We ran GGA-PBE on CoPt3Ge4 (Pm) (-0.8% biaxial strain in the (010) plane) and found that its longest distance from Pt to its first shell of neighbours is 3.015 Å and its strain normal to the (010) plane is 0.983 %.
We ran GGA-PBEsol on monoclinic ordered Ge$_{0.25}$Si$_{0.75}$O$_{2}$ (#5) (biaxial ε$_{∥}$ = +2%, (001) plane) and found that its longest distance from O to its first shell of neighbours is 1.762 Å and its strain normal to the (001) plane is 0.151 %.
We ran r²SCAN on trigonal MnHgS$_{2}$ (#156) (in the unit cell of CdHgS$_{2}$) and found that its magnetic moment is 1.25 μB/atom.
We ran GGA-PBE on hexagonal Be$_{2}$YN$_{2}$Cl (#187) and found that its volume is 11.9 Å³/atom.
We ran CHGNet 0.3.0 (machine-learned potential) on monoclinic TaNb$_{3}$AsP$_{3}$ (#8) (biaxial ε$_{∥}$ = +2%, (001) plane) and found that its energy relative to the unstrained cell is 5.039 meV/atom and its mean in-plane stress, positive in tension is 2.564 GPa.
When orthorhombic VMo$_{2}$Si$_{6}$ (#69) ((100)-plane biaxial strain: +3%, cell clamped out of plane) is calculated with GGA-PBE, the computed band gap is 0.00 eV.
We ran GGA-PBE on orthorhombic ordered Hf$_{0.75}$Zr$_{0.25}$O$_{2}$ (#38) (shear strain of +5.4% between the [010] and [100] directions) and found that its computed band gap is 4.17 eV.
When cubic PbMgFeH$_{6}$ (#216) is calculated with MACE-MPA-0 (machine-learned potential), the volume is 9.2 Å³/atom.